formula	system	functional	remark	s contribution to the local spin moment in the PAW sphere [electrons]	p component of the local spin magnetization in the PAW sphere [electrons]
amorphous In-Ga-O with In:Ga = 1:5	O atom (neighbours Ga at 1.85 Å (which has 4 O), Ga at 1.96 Å (4 O), Ga at 1.97 Å (4 O); 1.74 Å from the defect) at an O vacancy with one H 3.0 Å away (charge 0; as H on metal; the missing O was bonded to 3 Ga; the metals nearest to the vacant site are Ga at 1.6 Å, Ga at 1.8 Å, Ga at 2.2 Å, Ga at 3.5 Å and Ga at 3.5 Å)	HSE06 on r²SCAN geometries	a learned potential made the glass; this form is never the stable one in HSE06	0.012	0.054